First-principles data

r²SCAN shifted to the HSE06 gap gives monoclinic Cu₂ZnSiSe₂S₂ [#5] a refractive index in the long-wavelength limit of 2.61, a high-frequency dielectric constant ε_∞ of 6.81, an index of refraction at 589 nm of 2.86, a static electronic birefringence of 0.084, a birefringence at 589 nm of 0.088 and a direct absorption onset at α = 1 μm⁻¹ of 2.16 eV.
r²SCAN+rVV10 shifted to the HSE06 gap gives tetragonal AgGaSnTe₄ [#82] a refractive index in the long-wavelength limit of 3.19, a high-frequency dielectric constant ε_∞ of 10.2, an index of refraction at 589 nm of 4.23, a static electronic birefringence of 0.023, a birefringence at 589 nm of 0.031 and a direct absorption onset at α = 1 μm⁻¹ of 1.49 eV.
r²SCAN+U shifted to the HSE06 gap predicts that Ba2Cu2FeF11 [P32] has a refractive index in the long-wavelength limit of 1.53, a high-frequency dielectric constant ε_∞ of 2.34, an index of refraction at 589 nm of 1.54, a static electronic birefringence of 0.014, a birefringence at 589 nm of 0.015 and an Abbe value of 67.
r²SCAN+rVV10 shifted to the HSE06 gap gives BaPbHgO2I2 [Cm] a refractive index in the long-wavelength limit of 2.25, a high-frequency dielectric constant ε_∞ of 5.06, an index of refraction at 589 nm of 2.36, a static electronic birefringence of 0.095, a birefringence at 589 nm of 0.107 and an Abbe value of 15.
r²SCAN shifted to the HSE06 gap gives Ba2RhH5 [I4mm] a refractive index in the long-wavelength limit of 2.79, a high-frequency dielectric constant ε_∞ of 7.78, an index of refraction at 589 nm of 1.97, a static electronic birefringence of 0.346, a birefringence at 589 nm of 0.412 and a direct absorption onset at α = 1 μm⁻¹ of 0.93 eV.
r²SCAN shifted to the HSE06 gap gives orthorhombic CaFeB₁₄ [#74] a refractive index in the long-wavelength limit of 3.32, a high-frequency dielectric constant ε_∞ of 11.0, an index of refraction at 589 nm of 4.09, a static electronic birefringence of 0.161, a birefringence at 589 nm of 0.837 and a direct absorption onset at α = 1 μm⁻¹ of 1.74 eV.
r²SCAN+U shifted to the HSE06 gap gives tetragonal InGeMoO₆ [#102] a refractive index in the long-wavelength limit of 2.31, a high-frequency dielectric constant ε_∞ of 5.34, an index of refraction at 589 nm of 2.46, a static electronic birefringence of 0.068, a birefringence at 589 nm of 0.062 and a direct absorption onset at α = 1 μm⁻¹ of 2.69 eV.
r²SCAN shifted to the HSE06 gap gives tetragonal Ca₂TiGeO₆ [#123] a refractive index in the long-wavelength limit of 2.06, a high-frequency dielectric constant ε_∞ of 4.23, an index of refraction at 589 nm of 2.11, a static electronic birefringence of 0.004, a birefringence at 589 nm of 0.004 and an Abbe value of 29.
r²SCAN shifted to the HSE06 gap predicts that tetragonal Na₃FeH₇ [#136] has a refractive index in the long-wavelength limit of 1.73, a high-frequency dielectric constant ε_∞ of 3.00, an index of refraction at 589 nm of 1.77, a static electronic birefringence of 0.027, a birefringence at 589 nm of 0.027 and an Abbe value of 31.
r²SCAN shifted to the HSE06 gap gives RbLiWO4 [Cc] a refractive index in the long-wavelength limit of 1.67, a high-frequency dielectric constant ε_∞ of 2.79, an index of refraction at 589 nm of 1.69, a static electronic birefringence of 0.003, a birefringence at 589 nm of 0.003 and an Abbe value of 42.
r²SCAN shifted to the HSE06 gap predicts that Sr3Sn2O7 [I4/mmm] has a refractive index in the long-wavelength limit of 1.87, a high-frequency dielectric constant ε_∞ of 3.50, an index of refraction at 589 nm of 1.90, a static electronic birefringence of 0.016, a birefringence at 589 nm of 0.017 and an Abbe value of 39.
r²SCAN shifted to the HSE06 gap predicts that orthorhombic BaCr₂S₄ [#59] has a refractive index in the long-wavelength limit of 2.59, a high-frequency dielectric constant ε_∞ of 6.72, an index of refraction at 589 nm of 2.91, a static electronic birefringence of 0.139, a birefringence at 589 nm of 0.238 and a direct absorption onset at α = 1 μm⁻¹ of 2.53 eV.